Computed values

1. AgPb2Cu2(AsO4)3 (I41/a): r²SCAN calculated least direct gap 0.79 eV
2. La$_{2}$TiNbO$_{3}$N$_{3}$ (001) (Pm, no. 6): r²SCAN surface energy 1.3 J/m2
3. Al$_{2}$SiO$_{5}$ (C2/c, no. 15): HSE formation energy -3.0 eV/atom; vs measured: Al2SiO5 (sillimanite, Pnma): formation enthalpy -2587.8 kJ/mol (298 K, adjusted within uncertainties for consistency among polymorphs, calorimetry and phase equilibria)
4. AuSbTe (P3m1, no. 156): r²SCAN+rVV10 volume 25 Å³/atom
5. Y$_{3}$Cu$_{3}$O$_{8}$ (001) (P2$_{1}$, no. 4): r²SCAN surface energy 1.0 J/m2
6. orthorhombic zinc germanium nitride (Pna2$_{1}$, no. 33): a thermal average over PBEsol's bands (fitted to HSE06's) electrons' conductivity mass on HSE06's bands 0.224 mₑ
7. Nb$_{2}$FeOsSb$_{2}$ (100) (P$\bar{4}$m2, no. 115), ISPIN = 1: r²SCAN (remark: may be polar) surface energy 2.1 J/m2
8. Si$_{13}$As$_{9}$ (P2/m, no. 10): r²SCAN bulk modulus 22 GPa
9. MgAl$_{2}$Nb$_{4}$O$_{10}$ (Pnnm, no. 58): r²SCAN, quasi-harmonic to first order mean Grüneisen parameter at 300 K by r2SCAN 0.85, thermal pressure coefficient at 300 K by r2SCAN 2.24 MPa/K
10. MgMnO$_{3}$ (Pnma, no. 62): r²SCAN+U density 4.64 g/cm³, energy above competing phases 71 meV/atom
11. LaDy2BiThO4Te (P4mm): HSE density 8.90 g/cm³, energy above competing phases 72 meV/atom
12. BaSr$_{2}$V$_{2}$O$_{8}$ (R$\bar{3}$m, no. 166): HSE06, of the electrons alone, at long wavelengths refractive index 1.864, birefringence 0.003